Simulation summary

lithium indium oxide (LiInO₂) (space group I4₁/amd), ε_biax = -2.4% in the (001) plane | RPBE | hole conductivity effective mass (directional harmonic mean): 1.221 m_e | strain-induced change in total energy: 8.222 meV atom⁻¹ | average in-plane stress (σ_xx + σ_yy)/2 (tensile > 0): -4.045 GPa